First-principles data

| Crystal | Space group | System | Theory | Remark | Result |
|---|---|---|---|---|---|
| intermetallic CoFe | Pm-3m | in shear on (110) along [001], other stresses relaxed | GGA-PBEsol | - | lowest phonon frequency at 14% shear strain (small-supercell wavevectors, translational modes excluded, negative if imaginary) 2.97 THz; lowest phonon frequency at 17.5% shear strain (small-supercell wavevectors, translational modes excluded, negative if imaginary) 1.21 THz |
| clean (10-10) facet of AlN | - | ordered monolayer of the phosphonic acid C6H2F5O3P (R-PO(OH)2 → RPO3H* + H*, R = pentafluorophenyl, H* on a surface anion), 3.24 molecules per nm², 2 per cell | rev-vdW-DF2 | protons moved, so the layer isn't quite the equation's product | avg. no. of bonds to substrate 2 per molecule; average length of the bonds between the molecule's oxygen and surface aluminum 1.75 Å |
| α-Al2O3 | R-3c | Cu at an interstitial site complexed with N on the O site, charge -1, spin 1/2, about C1 symmetry, nucleus: Al with 5 O at 1.79 to 2.08 Å and 1 Cu at 2.12 Å, with the most spin | HSE | this charge is never the stable one | ²⁷Al quadrupolar coupling constant -19.8 MHz; asymmetry of the EFG tensor 0.04; site spin magnetisation (Voronoi-cell integration) 0.257 electrons; net s-electron spin within the atom's projector augmented-wave sphere 0.116 electrons; p-orbital spin population in the atom's PAW sphere 0.073 electrons; d-projected spin magnetization within the atom's PAW sphere 0.011 electrons |
| zinc blende GeSi | F-43m | Na on the Ge site | G0W0 from r²SCAN + r²SCAN relaxation energies | not converged with the cell's size; a charge may not be stable; not checked against measurements | charge-state transition level (0/-1) referenced to the VBM 0.69 eV |
| cubic La2O3 | - | Ar at an interstitial site, with the pure elements as reservoirs | HSE | a lower state may be missing; the guest may have taken a host atom's site; not checked against measurements | defect formation energy ΔHD,q (q = +2, EF = EV) 2.56 eV |
| periclase (MgO) | - | Mg vacancy, net spin 2 μB at charge 0 and 1 μB at charge -1 | HSE06 + one-dimensional multiphonon theory | the carrier changes its orbital on the way; from an extrapolated curve; near or past the s-wave limit, so it only shows fast capture; such values missed their lab check badly, and real capture can be far faster | σp(T = 300 K) for direct multiphonon capture of a hole at a defect of charge -1 1.6e-13 cm²; σp(T = 150 K) for direct multiphonon capture of a hole at a defect of charge -1 3.3e-13 cm²; σp(T = 450 K) for direct multiphonon capture of a hole at a defect of charge -1 1.1e-13 cm²; hole capture coefficient Cp at room temperature by direct multiphonon capture, initial charge state -1 1.3e-06 cm³/s; thermal activation energy of σp near 300 K, hole capture by the defect in charge state -1 -0.03 eV |
| the aqueous half-reaction [TiF3(OH)2]⁻ + H2O + H⁺ + e⁻ ⇌ [TiF3(OH)(H2O)2]⁻ | - | - | PBE0-D3(BJ)/SMD//B3LYP-D4 with no outer waters | the same calculation in ωB97M-V/SMD missed its lab check; the method's mean absolute error on like measurements is 0.38 V | E°_red (vs. SHE) -0.61 V |
| BN | F-43m | Ca on B's site | DD-RSH-CAM | this charge state isn't settled | nearest-neighbour Ca–N distance, charge state -1 1.94 Å; off-center distance of the Ca dopant, charge state -1 0.03 Å |
| Si/Ti-terminated C54-TiSi2(131) (axes a < b < c) with adsorbed cyclo[CCHCHCHCH] | - | - | r²SCAN+rVV10//rev-vdW-DF2 | the same calculation in rev-vdW-DF2 missed its lab check | formation energy ΔEf with respect to gaseous CH4 and H2 4.93 eV |
| β-Ga2O3 | - | Li at an interstitial site complexed with Zn on the Ga site, charge +2, spin 1, on the Ga site with 4 O at a mean 1.84 Å, about Cs symmetry, nucleus: O with 3 Ga at 1.86 to 1.99 Å, 2.43 Å from the atom with the most spin, mean of 2 alike | HSE | - | isotropic hyperfine parameter a for ¹⁷O -22.3 MHz; ¹⁷O dipolar hyperfine coupling T (A∥ = a_iso + 2T) -15.0 MHz; e²qQ/h for ¹⁷O 2.51 MHz; asymmetry of the EFG tensor 0.04; site spin magnetisation (Voronoi-cell integration) 0.172 electrons; net s-electron spin within the atom's projector augmented-wave sphere 0.006 electrons |
| a-InGaZnO (In:Ga:Zn = 3:2:1) | - | O atom (bonded to 2 In and 1 Ga; 3.58 Å from the defect) at an O vacancy (charge +2; the missing O was bonded to 1 In and 2 Ga; nearest metals Ga at 1.7 Å, In at 2.4 Å, Ga at 2.9 Å, Ga at 3.0 Å and In at 3.4 Å) | r²SCAN | not checked against measurements; a learned potential made the glass; includes a lasting rearrangement of the glass; without the cell's charged background, about 0.2 eV higher per unit of positive charge; with the core hole its sign may differ | initial-state oxygen 1s core-electron binding energy minus its mean value in the film without defects 0.07 eV; initial-state O 1s core-level binding energy shift relative to the same atom in the defect-free structure -0.11 eV |
| cubic Y2O3 | Ia-3 | Si on the Y site complexed with Ge on the Y site, charge +1, spin 1/2, on the Y site with 6 O at a mean 2.28 Å and the Y site with 6 O at a mean 2.28 Å, about C1 symmetry, nucleus: O with 1 Ge at 1.89 Å and 3 Y at 2.37 to 2.47 Å, 1.89 Å from the atom with the most spin | PBEsol on HSE06 geometries | this charge is never the stable one | isotropic hyperfine parameter a for ¹⁷O -59.3 MHz; ¹⁷O dipolar hyperfine coupling T (A∥ = a_iso + 2T) -15.7 MHz; e²qQ/h for ¹⁷O -4.72 MHz; site spin magnetisation (Voronoi-cell integration) 0.107 electrons |
| F at the Cu/TiN coincidence phase boundary with (111) planes facing each other and Ti-terminated TiN | - | substituting on the most open Cu site, one solute atom per 0.66 nm², matched at 4:3 surface cells, rotated by 30°, TiN strained by -2.4% and -2.4% | r²SCAN | not checked against measurements; an idealized interface, with no sites tried inside the TiN; the solute relaxes over 1 Å off that site | segregation energy relative to a substitutional site in bulk Cu (negative = favorable segregation) -1.63 eV |
| scission of surface-bound SiH3OCH(CH3)2 into surface-bound CH3CH(CH3)O and SiH3 on the Si/Ti termination of Ti5Si3(0001) | - | - | r²SCAN+rVV10//rev-vdW-DF2 | not checked against measurements; run without spin, with rev-vdW-DF2's change with spin added; the program warned about an electronic state | energy change of the surface reaction, each species adsorbed on its own -1.31 eV |
| a-InGaZnO4 (cooling rate 270 K/ps) | - | Zn atom (bonded to 4 O; 2.99 Å from the defect) at an O vacancy with one H 4.0 Å away (charge -1; as H on metal; the missing O was bonded to 2 In and 1 Ga; the metals nearest to the vacant site are Zn at 1.7 Å, In at 2.0 Å, In at 2.5 Å, Zn at 3.0 Å and Ga at 3.5 Å) | r²SCAN | not checked against measurements; a learned potential made the glass; it may ionize in a larger cell; metals trap two of the electrons, and in HSE06 such forms are almost never as stable as charge +1; without the cell's charged background, about 0.2 eV higher per unit of positive charge; with the core hole its sign may differ | initial-state zinc 1s core-electron binding energy minus its mean value in the film without defects 0.04 eV; initial-state Zn 1s core-level binding energy shift relative to the same atom in the defect-free structure 0.31 eV |
| neutral complex [Ta(C6H5O3)(OH)4] in water | - | octahedral, singlet, ligand bound by 1 carbonyl O and 1 phenolic O; ligand, in any protonation state: maltolate | B3LYP-D4/C-PCM with 12 explicit outer waters | - | average bond distance between Ta and the ligand's phenolic O 2.111 Å; mean Ta–O bond length to the ligand's carbonyl group 2.211 Å; d_avg(Ta–OH) 1.946 Å; hydrogen-bond number NHB (donor: solute, acceptor: outer waters) 3; total number of HBs accepted from the outer solvating waters 5 |
| 4H-SiC | P6_3mc | H at an interstitial site complexed with vanadium on the Si site, 4H polytype, charge +1, spin 1/2, on the quasi-cubic site of Si, about C1 symmetry, nucleus: C with 4 Si at 1.85 to 1.89 Å, 3.95 Å from the atom with the most spin | PBEsol on HSE06 geometries | - | A_iso(¹³C) 12.0 MHz; dipolar part of the ¹³C hyperfine interaction, (A∥ − A_iso)/2 1.42 MHz; site spin magnetisation (Voronoi-cell integration) 0.013 electrons |
| wurtzite GaN | P63mc | Hg on Ga's site, charge 0, spin 1/2, about Cs symmetry, nucleus: Ga with 4 N at 1.92 to 1.96 Å, 5.18 Å from the atom with the most spin, mean of 2 alike | r²SCAN on HSE06 geometries | - | CQ(⁶⁹Ga) -6.87 MHz; site spin magnetisation (Voronoi-cell integration) 0.003 electrons |
| pristine Pd(111) | - | Cl atom (bonded to Hf, and to Pd of the surface; one of 3 alike) of intact adsorbed HfCl4, coverage 0.95 per nm² | PBEsol ΔSCF on r²SCAN+rVV10 geometries | its lab check passed, but had no case like this | Cl 2p3/2 binding energy (referenced to the Fermi level, calibrated to one measured line) 198.30 eV |
| InAlP2 | P-4m2 | C on P's site | r²SCAN with HSE06 band edges + a hydrogenic model with r²SCAN's band mass | this method missed its lab check | charge-state transition level (0/-1) referenced to the VBM 0.06 eV; charge-state transition level (0/-1) under the CBM 2.21 eV |
| ZrO2:Al (monoclinic P21/c, 12.5 cat.% Al, compensating V_O at 3.12% of O sites, dopants sequentially filling adjacent cation planes ⊥ polar-phase c axis) | - | stress-free, Zr28Al4O62 cell | HSE | the monoclinic phase is strongly distorted | direction-averaged clamped-strain static permittivity 18.6; lowest principal clamped static permittivity ε^S 16.1; intermediate principal clamped static permittivity ε^S 18.5; ε_max^S (static, largest principal value) 21.3 |
| the aqueous equilibrium [Hf(OH)4(H2O)2] + C6H5NO2 ⇌ [Hf(C6H4NO2)(OH)3(H2O)2] + H2O | - | ligand, in any protonation state: picolinate | ωB97M-V/SMD//B3LYP-D4 with 12 explicit outer waters | not checked against measurements, and ωB97M-V/SMD's mean absolute error on binding constants is 2.5 log units | common logarithm of the reaction equilibrium constant at 25 °C 5.7; ΔG° of reaction at 25 °C -32.7 kJ/mol |
| wurtzite BeO | - | Ga at an interstitial site, in the lowest form on its migration path | r²SCAN | a rival form or path lies close; not checked against measurements | lowest eigenvalue of the elastic dipole tensor in charge state +1, with the Fermi level at the VBM (positive for lattice expansion) 17.1 eV; intermediate principal value of the force dipole tensor (elastic dipole, positive for dilation of the crystal) in the +1 charge state, EF at the valence band top 25.5 eV; highest elastic dipole principal value for the defect with charge +1, Fermi level at the top of the valence band (expansion positive) 43.9 eV |
| amorphous ternary oxide containing gallium and zinc in a mole ratio of 1 to 1 | - | O atom (bonded to 2 Ga and 1 Zn; 3.23 Å from the defect) (the higher in coupling of 2 such) at an O vacancy with one H 2.4 Å away (charge -1; as H on metal; the missing O was bonded to 1 Ga and 2 Zn; the metals nearest to the vacant site are Ga at 1.4 Å, Zn at 1.6 Å, Zn at 1.7 Å, Ga at 3.3 Å and Ga at 3.4 Å) | HSE06 on r²SCAN geometries | such values missed their lab check; a learned potential made the glass; metals trap two of the electrons; the sign means little, as η is near 1 | ¹⁷O quadrupole coupling C_Q (eQV_zz/h) 5.79 MHz |